Compound; Space group; Theory; Result
GdScF6; R-3; r2SCAN+rVV10; "volumetric mass density 4.23 g/cm^3; energy relative to competing phases 95 meV/atom; crystal binding energy relative to isolated atoms 6.00 eV per atom"
BeBrF; Cmc21; r2SCAN+rVV10; net magnetization 0.0 μB per atom
AgHgMo2F16; P-1; r2SCAN+U; "volumetric mass density 4.14 g/cm^3; energy relative to competing phases 53 meV/atom"
LaBeAl; P-6m2; PBE; "maximum atomic magnetic moment μ_max 0.07 Bohr magnetons; magnetization 0.06 T; absolute spin polarisation at the Fermi level 31 %; E(lowest non-FM order) − E(FM) 6 meV per magnetic atom"